Calculated properties

DFT (PBEsol) gives Te (tellurium) [Pm-3m] a density of states within about 0.2 eV of the Fermi level of 0.547 states/eV per atom and a mean Fermi velocity of 16.11 10⁵ m/s.